| formula | case | method | remark | reactive adsorption energy (against half a free [AlMe2Cl]2 molecule) [eV] |
|---|---|---|---|---|
| AlMe2Cl adsorbed on bare β-Si3N4(10-10) | coverage 0.76 per nm², reacted: split into AlCH3 (on N), CH3 (on Si) and Cl (on Si), 1 Al-C and 1 Al-Cl bonds opened | HSE06-D3//r2SCAN+rVV10 | not checked against measurements | -7.01 |